Calculated properties

Within PBEsol on r²SCAN+rVV10 geometries, a vacuum-separated HfO2 (111) slab containing 3 cation planes and constructed from the non-centrosymmetric orthorhombic structure (space group Pca2_1) (P_s along c, 1 × (OH⁻ on the + face, H⁺ on the − face) adsorbed per cell of area 45 Å²) (remark: not checked against measurements) is found to have a specific surface energy (mean of both faces, relative to the crystal and free H2O at 0 K) of 1.00 J/m², a relative energy (references: bulk monoclinic P21/c and free H2O, 0 K) of 529.1 meV per cation, an energy of the parent bulk crystal relative to the bulk monoclinic (P21/c) phase of 60.0 meV per cation and a total-energy change per pair of compensating surface charges, relative to the bare film, with H2O consumed (negative if favored) of -1.916 eV. Within PBEsol on r²SCAN+rVV10 geometries, a free-standing (100) film of 3 cation layers cut from monoclinic (P21/c) ZrO2 (bare) (remark: not checked against measurements) is found to have a specific surface energy (mean of both faces) of 1.98 J/m², an excess energy over the monoclinic bulk crystal (space group P21/c) of 1143.3 meV per cation and an absolute difference in E_vac between the top and bottom surfaces of 1.09 eV.